Simulation summary

At the PBEsol level, N1 V4 (space group Pm3̄m) shows a mean atomic volume of 11.7 Å³ per atom. At the HSE06 level, ZnBi2 (space group P-3m1) shows a mean atomic volume of 27.6 Å³ per atom. According to PBEsol, Cs1 K1 Na2 Te2 (space group Pmma) has a mean atomic volume of 36.8 Å³ per atom. At the r2SCAN level, Cs2NbI6 (space group Fm-3m) (-1.2% biaxial strain in the (110) plane) shows a mean atomic volume of 43.3 Å³ per atom. At the HSE06 level, Pb4 S6 Se1 Sn3 (space group Cm) (-1% uniaxial strain along [010]) shows a mean atomic volume of 26.4 Å³ per atom. According to MACE-MPA-0 (machine-learned potential), As6 Ba3 Ir3 Ni1 Ru2 (space group F222) (+2.4% biaxial strain in the (100) plane) has a mean atomic volume of 22.6 Å³ per atom. According to r2SCAN-L, Sc3AlO (space group Pm-3m) (-3% biaxial strain in the (111) plane) has a mean atomic volume of 16.0 Å³ per atom. According to PBEsol, Ba1 Ca1 Cd1 Sb2 (space group Cmc2₁) (+1% uniaxial strain along [100]) has a mean atomic volume of 32.1 Å³ per atom.